Computed values

Hf₀.₃Zr₀.₂₅Ti₀.₂₃Al₀.₂₂O₁.₈₉ glass by r2SCAN+rVV10 (remark: a learned potential made the glass) -> harmonic heat capacity (500 K) 0.516 J/(g K), harmonic heat capacity (600 K) 0.536 J/(g K)